DFT results

At the PBE level, Sr₂SeO (space group P4/mmm) (remark: doubtful: the cell and its end members may not have kept one structure) shows a formation energy referenced to the Fm-3m phases of SrO and SrSe of 339.8 meV/atom.
According to LDA, Sr₄Se₃O (space group Pm-3m) (remark: doubtful: it includes the strain energy of another functional's geometry) has a formation energy referenced to the Fm-3m phases of SrO and SrSe of 238.5 meV/atom.